Computed values

1. Si3CO8 [#5], +1.5% biaxial strain in the (001) plane: GLLB-SC hole mass (harmonic mean over directions) 2.716 m_e
2. ordered GaP0.5As0.5 [#156], +1.5% biaxial strain in the (0001) plane: GGA-PBEsol hole mass (harmonic mean over directions) 0.131 m_e, energy relative to the unstrained cell 4.898 meV/atom, mean in-plane stress, positive in tension 2.517 GPa
3. Pb3ZrTi2O9 [P4mm], +1.5% biaxial strain in the (001) plane, other dimensions held: GGA-PBE hole mass (harmonic mean over directions) 0.662 m_e, energy relative to the unstrained cell 4.420 meV/atom, mean in-plane stress, positive in tension 3.542 GPa
4. WO3 (tungstia) [#63], -2% uniaxial strain along [100]: GGA-PBE (remark: doubtful) hole mass (harmonic mean over directions) 1.656 m_e